Computed values

[PET-OMAD-S (machine-learned potential)] In6GaAlAs8 (R3m, rhombohedral): lowest zone-centre optic mode frequency (negative when imaginary) = 22.18 cm^-1, κ_l,avg (300 K) = 11.41 W/m-K, κ_L (⊥ c, 300 K) = 12.75 W/m-K, κ_L,c(300 K) = 8.747 W/m-K, average κ_L at 300 K (isotopically pure) = 11.44 W/m-K
[MVS] MgCdO2 (I-42d, tetragonal): electron effective mass m* = 0.29 m0